Simulation summary

CsRbGeCl4 (I4mm, tetragonal) / GGA-PBEsol / average high-frequency dielectric constant 4.308 / isotropically averaged refractive index n(λ → ∞) 2.076